## CsAlTe2 in I4/mcm, no. 140
HSE06+D3 results
V/N: 34 Å³ per atom

## Ta36InSi17C18 in P-6m2, no. 187
DFT (r2SCAN) results
V/N: 14 Å³ per atom

## Sc15WRu8OsPt7 in R3m, no. 160
DFT (r2SCAN) results
mass density: 10.02 g/cm³
cohesive energy of the solid: 6.10 eV per atom
electronic DOS g(E_F): 0.347 per eV per atom

## TlMgB5O10(11-1) surface in P2_1/c, no. 14
DFT (r2SCAN) results
ionization potential: 6.1 eV

## Fe11Ti(PO4)8 in P1, no. 1
r2SCAN+U results
V/N: 12 Å³ per atom

## Hf2TiSnO8 in P2, no. 3
r2SCAN+rVV10 results
net magnetic moment μ: 0.0 μB per atom

## ordered Ge0.125Si0.875C in P3m1, no. 156
DFT (r2SCAN) results
modulus of rigidity: 196 GPa
E: 454 GPa

## CrIrWO6(110) surface in P4_2nm, no. 102, on: cation
r2SCAN+U results
NH3 adsorption energy at a metal or metalloid cation site: -2.33 eV